Compound & Symmetry & System & Theory & Result \\
\hline
RuAl (ruthenium aluminide) & Pm-3m, no. 221 & rhodium diffusion via vacancies, replacing aluminum, with an aluminum-site vacancy as its partner & r2SCAN meta-GGA & Bader atomic charge of rhodium in the transition-state configuration -1.56 e; Rh magnetic moment at the saddle point 0 Bohr magnetons; saddle-point relaxation volume 3.4 Å³; d_min(Rh-Ru) at the TS 2.54 Å; d_min(Rh-Al) at the TS 2.55 Å \\
CoSi2 (cobalt disilicide) & Fm-3m, no. 225 & Rh_i migration & r2SCAN meta-GGA & Bader charge on Rh in the most stable configuration -1.69 e; magnetic moment of the rhodium atom in the minimum-energy configuration 0 Bohr magnetons; relaxation volume in the lowest-energy state 9.5 Å³; nearest rhodium-silicon separation in the lowest-energy state 2.41 Å; nearest rhodium-cobalt separation in the lowest-energy state 2.62 Å \\
NbN (niobium mononitride) & P-6m2, no. 187 & Rh_i migration & r2SCAN meta-GGA & Bader charge on Rh in the most stable configuration -0.53 e; magnetic moment of the rhodium atom in the minimum-energy configuration 0 Bohr magnetons; relaxation volume in the lowest-energy state 22.8 Å³; nearest rhodium-nitrogen separation in the lowest-energy state 1.93 Å; nearest rhodium-niobium separation in the lowest-energy state 2.31 Å \\
ZrSi2 & Cmcm & Rh migration by the interstitial mechanism, axes c < a < b & r2SCAN meta-GGA & Bader atomic charge of rhodium in the transition-state configuration -1.37 e; Rh magnetic moment at the saddle point 0 Bohr magnetons; saddle-point relaxation volume 16.4 Å³; d_min(Rh-Si) at the TS 2.27 Å; d_min(Rh-Zr) at the TS 2.80 Å \\